- the reaction SiCl3* → SiCl2* + Cl* on Si-terminated C54-TiSi2(111): harmonic transition-state theory on RPBE//rev-vdW-DF2 log10 of the forward rate constant in s⁻¹ (200 °C) 11.5, log10 of the forward rate constant in s⁻¹ (300 °C) 11.7, log10 of the forward rate constant in s⁻¹ (400 °C) 11.9, log10 of the backward rate constant in s⁻¹ (300 °C, per site at unit coverages) 12.1
- Al(CH<sub>2</sub>CHCH<sub>2</sub>)(C<sub>2</sub>H<sub>5</sub>)(a) → Al(C<sub>2</sub>H<sub>5</sub>)(a) + CH<sub>2</sub>CHCH<sub>2</sub>(a), NiAl(110), Al/Ni termination: harmonic transition-state theory on optB88-vdW//rev-vdW-DF2 (remark: the same calculation in rev-vdW-DF2 missed its lab check on barriers; no saddle was found on the path) log10 of the forward rate constant in s⁻¹ (200 °C) 8.6, log10 of the forward rate constant in s⁻¹ (300 °C) 9.4, log10 of the forward rate constant in s⁻¹ (400 °C) 9.9, log10 of the backward rate constant in s⁻¹ (300 °C, per site at unit coverages) 10.7
- reaction TaNF* + H* → TaN* + HF* on N-terminated ε-TaN(10-11): harmonic transition-state theory on r2SCAN+rVV10//rev-vdW-DF2 (remark: the same calculation in rev-vdW-DF2 missed its lab check on barriers; a reactant or product has no intact minimum) log10 of the forward rate constant in s⁻¹ (200 °C, per site at unit coverages) -29.5, log10 of the forward rate constant in s⁻¹ (300 °C, per site at unit coverages) -21.9, log10 of the forward rate constant in s⁻¹ (400 °C, per site at unit coverages) -16.6
- the reaction SiCH2CHCH2* → CH2CHCH2* + Si* on Si-terminated IrSi(011) (axes b < a < c): harmonic transition-state theory on RPBE//rev-vdW-DF2 (remark: only an estimate, as no saddle converged) log10 of the forward rate constant in s⁻¹ (200 °C) 10.0, log10 of the forward rate constant in s⁻¹ (300 °C) 10.8, log10 of the forward rate constant in s⁻¹ (400 °C) 11.3, log10 of the backward rate constant in s⁻¹ (300 °C, per site at unit coverages) 12.0
- the reaction SiHCH3* → CH3* + SiH* on Ru(0001): harmonic transition-state theory on optB88-vdW//rev-vdW-DF2 (remark: the same calculation in rev-vdW-DF2 missed its lab check on barriers; a bond is so stretched that an adsorbate may be little more than its pieces; the barrier may be far too high, as the path may not begin at the reactant's lowest pose) log10 of the forward rate constant in s⁻¹ (200 °C) 0.9, log10 of the forward rate constant in s⁻¹ (300 °C) 2.9, log10 of the forward rate constant in s⁻¹ (400 °C) 4.3
- the reaction Mo((CH3)3CNH2)N* → MoN* + (CH3)3CNH2* on Mo/N-terminated β-Mo2N(001): harmonic transition-state theory on RPBE//rev-vdW-DF2 (remark: the saddle has no imaginary mode on a rigid slab; an earlier saddle may be higher; the saddle is mainly another motion than the bond's breaking) log10 of the forward rate constant in s⁻¹ (200 °C) 2.1, log10 of the forward rate constant in s⁻¹ (300 °C) 3.8, log10 of the forward rate constant in s⁻¹ (400 °C) 5.0, log10 of the backward rate constant in s⁻¹ (300 °C, per site at unit coverages) 9.5
- *CH<sub>2</sub>CH → *CH<sub>2</sub>C + *H over Ni(111): harmonic transition-state theory on RPBE//rev-vdW-DF2 log10 of the forward rate constant in s⁻¹ (200 °C) 10.4, log10 of the forward rate constant in s⁻¹ (300 °C) 10.9, log10 of the forward rate constant in s⁻¹ (400 °C) 11.3, log10 of the backward rate constant in s⁻¹ (300 °C, per site at unit coverages) 7.6
- *POF<sub>3</sub> → *PF<sub>3</sub> + *O over Ir(111): harmonic transition-state theory on rev-vdW-DF2 (remark: this method missed its lab check on barriers) log10 of the forward rate constant in s⁻¹ (200 °C) 12.7, log10 of the forward rate constant in s⁻¹ (300 °C) 12.8, log10 of the forward rate constant in s⁻¹ (400 °C) 12.8, log10 of the backward rate constant in s⁻¹ (300 °C, per site at unit coverages) 5.7, log10 of the reaction probability per collision from the gas (300 °C) -0.9
- reaction Ru(EtCp)2* → Ru(cyclo[C(CHCH3)CHCHCHCH])(EtCp)* + H* on Al-terminated RuAl(100): harmonic transition-state theory on rev-vdW-DF2 (remark: this method missed its lab check on barriers) log10 of the forward rate constant in s⁻¹ (200 °C) 1.5, log10 of the forward rate constant in s⁻¹ (300 °C) 3.5, log10 of the forward rate constant in s⁻¹ (400 °C) 4.8, log10 of the reaction probability per collision from the gas (300 °C) -7.9
- *CH<sub>2</sub>CHCH<sub>2</sub> → *CH<sub>2</sub>CHCH + *H on the Ni/Si-terminated NiSi(111) facet: harmonic transition-state theory on r2SCAN+rVV10//rev-vdW-DF2 (remark: the same calculation in rev-vdW-DF2 missed its lab check on barriers; the barrier may be too low, as DFT didn't follow the whole path) log10 of the forward rate constant in s⁻¹ (200 °C) 0.8, log10 of the forward rate constant in s⁻¹ (300 °C) 3.0, log10 of the forward rate constant in s⁻¹ (400 °C) 4.6, log10 of the backward rate constant in s⁻¹ (300 °C, per site at unit coverages) 4.2
- the reaction AlH(CH3)2* → Al(CH3)2* + H* on Al-terminated Al3Ti(110): harmonic transition-state theory on optB88-vdW//rev-vdW-DF2 (remark: the same calculation in rev-vdW-DF2 missed its lab check on barriers) log10 of the forward rate constant in s⁻¹ (200 °C) 10.0, log10 of the forward rate constant in s⁻¹ (300 °C) 10.6, log10 of the forward rate constant in s⁻¹ (400 °C) 11.1, log10 of the backward rate constant in s⁻¹ (300 °C, per site at unit coverages) 10.1, log10 of the reaction probability per collision from the gas (300 °C) 0.0
- the reaction Al(CH3)3I* + TiI3* → Al(CH3)2I* + Ti(CH3)I3* on Al-terminated γ-TiAl(110): harmonic transition-state theory on RPBE//rev-vdW-DF2 (remark: the saddle is only one stage's, and another may be higher; a lower minimum lies just before the saddle; DFT didn't follow the whole path; a reactant or product has no intact minimum) log10 of the forward rate constant in s⁻¹ (200 °C, per site at unit coverages) 7.3, log10 of the forward rate constant in s⁻¹ (300 °C, per site at unit coverages) 8.1, log10 of the forward rate constant in s⁻¹ (400 °C, per site at unit coverages) 8.7